Computed values

compound	space group	system	method	remark	result
Mg3Y3AuAgCu	P3	neutral Ag interstitial, 27-atom cell	DFT (r2SCAN)	-	maximum host-atom displacement 0.541 Å
Ca3MgPd8	Cm, #8	neutral Mg_{Pd} defect (site 3 of 4), 36-atom supercell, referenced to the pure elements	PET-OMAD-S (machine-learned potential)	-	formation energy E_f -0.28 eV
La3Al4Si6	P-3m1	-	r2SCAN+SOC	-	D(E) averaged from about 0.4 eV below to about 0.4 eV above EF 0.329 states/eV per atom
BaSr2GaO4F	I4/mcm	Ge substituting for Ga, 1 in 4	DFT (PBEsol)	doubtful: the moment doesn't fit the electron count, so bands are partly filled on this k-mesh	calculated largest Eg near the Fermi energy 3.276 eV; calculated E_LUMO − E_HOMO 0.000 eV
AlHfNiPd	P-3m1, #164	neutral Pd_{Hf} defect, 32-atom host supercell	MGGAC	-	D(E) averaged from about 0.4 eV below to about 0.4 eV above EF 0.528 states/eV per atom
RhAl3S6	R-3	(11-20) surface, 6.0 Å film	HISS	doubtful: it includes the strain energy of another functional's geometry	surface energy σ 0.63 J/m2
Au2Sb2Sn(11-20) surface	R-3m, #166	film 8.2 angstroms in thickness	hybrid DFT (HSE06)	-	work function φ 4.42 eV
AsPdSr(11-20) surface	P63/mmc, #194	film 4.2 angstroms in thickness	HISS	doubtful	calculated Eg (direct) 0.270 eV
In4N3As	P3m1	(11-20) surface, 9.2 Å film	hybrid DFT (HSE06)	-	calculated Eg (direct) 0.413 eV
AlCoGe(100) surface	P4/nmm, #129	film 7.8 angstroms in thickness	optB86b-vdW	doubtful: it includes the strain energy of another functional's geometry	surface energy σ 1.59 J/m2
Ge2K2O7PbSr	P3, #143	-	DFT (r2SCAN)	-	formation enthalpy -1.99 eV/atom
SeSn	P21/m, #11	nanosheet, 2-layer stack	EV93	doubtful: the cells may differ in a second way, such as a distortion that only some of them made, so their differences needn't come from the stated change	me* 0.20 m_e
AuMg2Sn(110) surface	P4/mmm, #123	film 11.5 angstroms in thickness	hybrid DFT (HSE06)	-	work function φ 4.02 eV
AsIn3SSe2(100) surface	Pmn21, #31	film 4.1 angstroms in thickness	r2SCAN+D3(BJ)-ATM	-	calculated Eg (direct) 2.373 eV
Ag4CuMg5(101) surface	P4/mmm, #123	film 12.6 angstroms in thickness	PET-OMat-S (machine-learned potential)	-	surface energy σ 1.01 J/m2
OV(100) surface	P4/nmm, #129	film 12.6 angstroms in thickness	DFT-LDA	doubtful: it includes the strain energy of another functional's geometry	surface energy σ 1.31 J/m2